First-principles data

1. Co3NiSe4S4 (C2/m): LDA (remark: doubtful: it includes the strain energy of another functional's geometry) ΔH_mix relative to Co3NiSe8 (C2/m) and Co3NiS8 (C2/m) -0.382 meV per atom